Calculated properties

At the r2SCAN ΔSCF level, a hafnium vacancy complexed with a hydrogen interstitial in ordered Hf₀.₅Zr₀.₅O₂ [Pc] (polar orthorhombic phase, Hf and Zr in alternate (001) planes, charge -1, atom: O with 1 O at 1.48 Å, 1 Hf at 2.13 Å and 2 Zr at 2.26 to 2.76 Å, 2.1 Å from the defect) (remark: such values missed their lab check) shows a ΔEB(O 1s) relative to the same site in the perfect lattice of 1.97 eV, an O 1s binding energy minus its site-averaged value in the defect-free lattice of 1.75 eV, an initial-state term of ΔEB(O 1s) (defective minus perfect crystal, same site) of 1.92 eV and a final-state contribution to the O 1s core-level shift relative to the same site in the perfect crystal of 0.05 eV.
At the ωB97M-V/C-PCM//B3LYP-D4 level, the aqueous cleavage of the Si-N bond of Si(NHSiH3)2(OH)-NHSiH3 (a cluster model of silicon nitride) by HF2⁻ (3 further explicit waters, etchant at 1 mol/L, associative path) (remark: this method missed its lab check) shows a relative Gibbs energy of the post-reaction complex (25 °C, separated reactants as zero) of -28.3 kJ mol⁻¹.
At the LDA level, Hf-substituted wurtzite ZnO (cation-site fraction 2.08%) with compensating cation vacancies (cation-site fraction 2.08%) (stress-free, one quasi-random Zn46HfO48 cell, single domain) (remark: the same calculation in r2SCAN+rVV10 missed its lab check) shows a d33 of 14.6 pm/V, a d31 of -6.6 pm/V, a d15 of -13.6 pm/V and a d33,f piezo coefficient of a clamped thin film (c-axis direction) of 7.42 pm/V.
At the B3LYP-D4/C-PCM level, the first transition state for Si–N bond cleavage in Si(CH₃)(OH)₂-NHSiH₃ (SiCN cluster model) by HF in water (3 further explicit waters, etchant at 1 mol/L, associative path; at this point: Si-F forms) shows a Si–N distance to the leaving group of 1.891 Å, a magnitude of the imaginary vibrational frequency of 79 1/cm, a Si···F distance for the bond being formed of 2.551 Å and an attack angle relative to the bond to the leaving group of 175 °.